DFT results

## rhombohedral Sr2NI(0001) on top of B1 LiF(100)
r²SCAN+rVV10 results
work of separation: 0.135 J/m²
shortest distance across: 3.32 Å
interface dipole: -0.274 eV

## cubic Ca(111) on top of body-centered cubic W(110), lattice match 3
r²SCAN+rVV10 results
work of separation: 2.37 J/m²
shortest distance across: 2.88 Å
contact potential: -1.84 eV

## trigonal SnSe2(0001) on top of tetragonal CuGaSe2(101)
r²SCAN+rVV10 results
work of separation: 0.286 J/m²
shortest distance across: 2.35 Å
interface dipole: 0.380 eV

## bct In(110) on top of orthorhombic CaTi2O4(001)
r²SCAN+rVV10 results
work of separation: 1.27 J/m²
shortest distance across: 3.17 Å
contact potential: 1.42 eV

## rhombohedral NaScO2(10-14) on top of K2NiF4-type Ba2ZrS4(001)
r²SCAN+rVV10 results
work of separation: 0.505 J/m²
shortest distance across: 2.62 Å
interface dipole: -0.212 eV

## Fm-3m HfO2(111) on Fm-3m NaF(100)
r²SCAN+rVV10 results
work of separation: 0.745 J/m²
shortest distance across: 2.11 Å
interface dipole: 2.60 eV

## monoclinic Ta2O5(111) on top of orthorhombic Ag2BaSnS4(001)
r²SCAN+rVV10 results
work of separation: 0.765 J/m²
shortest distance across: 2.67 Å
interface dipole: 0.203 eV

## rhombohedral LaAlO3(10-14) on top of monoclinic Nb2O5(100)
r²SCAN+rVV10 results
work of separation: 1.23 J/m²
shortest distance across: 1.88 Å
interface dipole: -1.12 eV